First-principles data

Within HSE06-D3(BJ)//r2SCAN+rVV10, HfCl4 adsorbed on a full inhibitor layer of aniline (bound by aniline + OH* → C6H6N* + H2O; 4.2 per nm²), less one molecule per cell, on Cu2O(100) with 5.6 bridging OH per 100 Å² (model for the native oxide on copper) (in-plane cell area 1.43 nm²) (remark: not checked against measurements) is found to have an adsorption energy of the intact molecule, negative when bound of -1.41 eV.
CH2CO(a) → CH2(a) + CO(a) on the molybdenum (321) surface was studied in harmonic transition-state theory on r2SCAN+rVV10//rev-vdW-DF2 (remark: the same calculation in rev-vdW-DF2 missed its lab check on barriers), where its log10 k_fwd (s⁻¹) at 200 °C equals 4.8, its log10 k_fwd (s⁻¹) at 300 °C equals 6.3, its log10 k_fwd (s⁻¹) at 400 °C equals 7.4, its log10 of the site-normalized backward rate constant in s⁻¹ at unit coverages, 300 °C equals 3.6 and its log10 of the reaction probability per gas-surface collision at 300 °C equals 0.0.
Within DD-RSH-CAM, Sc on C's site in 4H-SiC (P63mc) (on the 2b site with 4 Si neighbours at a mean 1.88 Å) is found to have a nearest-neighbour distance d_NN of Sc (neighbour: C), charge +1 of 2.17 Å, a Sc displacement from the ideal lattice site, charge state +1 of 1.49 Å, a nearest-neighbour distance d_NN of Sc (neighbour: C), charge 0 of 2.20 Å, a Sc displacement from the ideal lattice site, charge state 0 of 1.46 Å, a nearest-neighbour distance d_NN of Sc (neighbour: C), charge -1 of 2.28 Å and a Sc displacement from the ideal lattice site, charge state -1 of 1.39 Å.
Within RPBE//rev-vdW-DF2, the reaction Ti(CH3)Cl* → TiCl* + CH3* on Al-terminated γ-TiAl(110) (remark: this method puts whole depositions too far uphill; may include the slab's own magnetism) is found to have a ΔE of reaction with adsorbates at infinite separation of 0.48 eV.